{"formula": "cristobalite-like germanium(IV) selenide", "sg": "No. 122", "case": "Rh substituting for Ge", "xc": "DD-RSH-CAM", "zero phonon line (electron capture at charge 0) [eV]": 1.75, "relaxation energy (electron capture at charge 0) [eV]": 0.35, "mean phonon energy (electron capture at charge 0) [meV]": 20, "lower bound on the Huang Rhys factor (electron capture at charge 0)": 17.9, "classical barrier to nonradiative capture (electron capture at charge 0) [eV]": 1.38, "emission peak if radiative (electron capture at charge 0) [eV]": 1.39}
{"formula": "alpha-quartz germanium(IV) oxide", "sg": "No. 152", "case": "Ce substituting for Ge", "xc": "DD-RSH-CAM", "remark": "not checked against measurements", "zero phonon line (electron capture at charge +1) [eV]": 5.58, "relaxation energy (electron capture at charge +1) [eV]": 2.55, "mean phonon energy (electron capture at charge +1) [meV]": 44, "classical barrier to nonradiative capture (electron capture at charge +1) [eV]": 0.90, "emission peak if radiative (electron capture at charge +1) [eV]": 3.03, "emission width at 300 K (electron capture at charge +1) [eV]": 0.95}
{"formula": "inverse spinel dizinc stannate", "sg": "No. 91", "case": "La substituting for Sn", "xc": "DD-RSH-CAM", "remark": "a charge may not be stable; this method missed its lab check on levels", "zero phonon line (electron capture at charge 0) [eV]": 2.76, "relaxation energy (electron capture at charge 0) [eV]": 1.20, "mean phonon energy (electron capture at charge 0) [meV]": 49, "lower bound on the Huang Rhys factor (electron capture at charge 0)": 24.6, "classical barrier to nonradiative capture (electron capture at charge 0) [eV]": 0.50, "emission peak if radiative (electron capture at charge 0) [eV]": 1.56}
{"formula": "tetragonal ordered In0.5Al0.5P", "sg": "No. 115", "case": "Ag substituting for Al", "xc": "DD-RSH-CAM", "zero phonon line (electron capture at charge -1) [eV]": 1.34, "relaxation energy (electron capture at charge -1) [eV]": 0.14, "mean phonon energy (electron capture at charge -1) [meV]": 31, "lower bound on the Huang Rhys factor (electron capture at charge -1)": 4.4, "classical barrier to nonradiative capture (electron capture at charge -1) [eV]": 2.63, "emission peak if radiative (electron capture at charge -1) [eV]": 1.20}
{"formula": "alpha-gallium sesquioxide", "sg": "No. 167", "case": "Co substituting for Ga", "xc": "DD-RSH-CAM", "remark": "this method missed its lab check on levels", "zero phonon line (hole capture at charge -1) [eV]": 3.30, "relaxation energy (hole capture at charge -1) [eV]": 1.15, "mean phonon energy (hole capture at charge -1) [meV]": 72, "lower bound on the Huang Rhys factor (hole capture at charge -1)": 16.0, "classical barrier to nonradiative capture (hole capture at charge -1) [eV]": 1.00, "emission peak if radiative (hole capture at charge -1) [eV]": 2.15}
{"formula": "Mg3CdTe4", "sg": "P-43m", "case": "K on Cd's site, an ordered alloy", "xc": "hybrid DFT (HSE06)", "remark": "not converged with the cell's size; a lower state may be missing; not checked against measurements", "zero phonon line (electron capture at charge 0) [eV]": 2.21, "relaxation energy (electron capture at charge 0) [eV]": 0.30, "mean phonon energy (electron capture at charge 0) [meV]": 23, "classical barrier to nonradiative capture (electron capture at charge 0) [eV]": 3.04, "emission peak if radiative (electron capture at charge 0) [eV]": 1.91, "emission width at 300 K (electron capture at charge 0) [eV]": 0.30}
{"formula": "cubic ordered Ga0.25Al0.75P", "sg": "No. 215", "case": "Ba substituting for Ga, ordered alloy", "xc": "hybrid DFT (HSE06)", "remark": "not checked against measurements", "zero phonon line (electron capture at charge 0) [eV]": 1.36, "relaxation energy (electron capture at charge 0) [eV]": 0.29, "mean phonon energy (electron capture at charge 0) [meV]": 26, "classical barrier to nonradiative capture (electron capture at charge 0) [eV]": 0.98, "emission peak if radiative (electron capture at charge 0) [eV]": 1.07, "emission width at 300 K (electron capture at charge 0) [eV]": 0.30}
{"formula": "BN", "sg": "F-43m", "case": "vanadium (V, which isn't a vacancy) on B's site", "xc": "r2SCAN with HSE06 band edges", "remark": "this method missed its lab check on levels", "zero phonon line (electron capture at charge +1) [eV]": 3.54, "relaxation energy (electron capture at charge +1) [eV]": 0.51, "mean phonon energy (electron capture at charge +1) [meV]": 129, "lower bound on the Huang Rhys factor (electron capture at charge +1)": 3.9, "classical barrier to nonradiative capture (electron capture at charge +1) [eV]": 4.55, "emission width at 300 K (electron capture at charge +1) [eV]": 0.61}
{"formula": "C-type dysprosium sesquioxide", "case": "Ru substituting for Dy, site 8a, first coordination shell 6 × O, average site–O distance 2.28 Å", "xc": "r2SCAN with HSE06 band edges", "zero phonon line (hole capture at charge 0) [eV]": 3.04, "relaxation energy (hole capture at charge 0) [eV]": 0.81, "mean phonon energy (hole capture at charge 0) [meV]": 62, "lower bound on the Huang Rhys factor (hole capture at charge 0)": 13.0, "classical barrier to nonradiative capture (hole capture at charge 0) [eV]": 1.53, "emission width at 300 K (hole capture at charge 0) [eV]": 0.58}
{"formula": "rhombohedral barium metatitanate", "case": "Ru interstitial", "xc": "hybrid DFT (HSE06)", "remark": "a lower state may be missing; this method missed its lab check on levels", "zero phonon line (hole capture at charge +2) [eV]": 2.13, "relaxation energy (hole capture at charge +2) [eV]": 1.15, "mean phonon energy (hole capture at charge +2) [meV]": 60, "lower bound on the Huang Rhys factor (hole capture at charge +2)": 19.1, "classical barrier to nonradiative capture (hole capture at charge +2) [eV]": 0.21, "emission peak if radiative (hole capture at charge +2) [eV]": 0.99}
{"formula": "wurtzite cadmium(II) selenide", "case": "vanadium substituting for Cd", "xc": "hybrid DFT (HSE06)", "remark": "this method missed its lab check on levels", "zero phonon line (hole capture at charge 0) [eV]": 1.26, "relaxation energy (hole capture at charge 0) [eV]": 0.42, "mean phonon energy (hole capture at charge 0) [meV]": 21, "lower bound on the Huang Rhys factor (hole capture at charge 0)": 19.7, "classical barrier to nonradiative capture (hole capture at charge 0) [eV]": 0.43, "emission peak if radiative (hole capture at charge 0) [eV]": 0.85}
{"formula": "orthorhombic silicon carbodiimide nitride (Si2CN4)", "sg": "No. 41", "case": "Ni interstitial", "xc": "r2SCAN with HSE06 band edges", "remark": "a lower state may be missing", "zero phonon line (electron capture at charge +1) [eV]": 2.95, "relaxation energy (electron capture at charge +1) [eV]": 1.75, "emission width at 300 K (electron capture at charge +1) [eV]": 0.81}
{"formula": "MgZn7Se8", "sg": "F-43m", "case": "interstitial Cr, an ordered alloy", "xc": "DD-RSH-CAM", "remark": "a lower state may be missing; this method missed its lab check on levels", "zero phonon line (electron capture at charge +2) [eV]": 1.69, "relaxation energy (electron capture at charge +2) [eV]": 0.42, "emission peak if radiative (electron capture at charge +2) [eV]": 1.27, "emission width at 300 K (electron capture at charge +2) [eV]": 0.36}
{"formula": "α-germanium(II) selenide", "sg": "No. 62", "case": "Cu interstitial", "xc": "r2SCAN+rVV10 with HSE06 band edges", "remark": "a lower state may be missing", "zero phonon line (hole capture at charge -1) [eV]": 0.77}
{"formula": "tetragonal ordered AlSb0.5As0.5", "sg": "No. 115", "case": "Nb substituting for Al, ordered alloy", "xc": "r2SCAN+rVV10 with HSE06 band edges", "zero phonon line (electron capture at charge +1) [eV]": 0.90, "relaxation energy (electron capture at charge +1) [eV]": 0.11, "mean phonon energy (electron capture at charge +1) [meV]": 33, "lower bound on the Huang Rhys factor (electron capture at charge +1)": 3.4, "classical barrier to nonradiative capture (electron capture at charge +1) [eV]": 1.37, "emission width at 300 K (electron capture at charge +1) [eV]": 0.19}
{"formula": "Aurivillius-phase strontium bismuth tantalum oxide", "sg": "No. 36", "case": "N interstitial", "xc": "r2SCAN with HSE06 band edges", "remark": "a lower state may be missing", "zero phonon line (electron capture at charge +1) [eV]": 1.98, "relaxation energy (electron capture at charge +1) [eV]": 1.38, "mean phonon energy (electron capture at charge +1) [meV]": 63, "lower bound on the Huang Rhys factor (electron capture at charge +1)": 22.0, "classical barrier to nonradiative capture (electron capture at charge +1) [eV]": 0.06}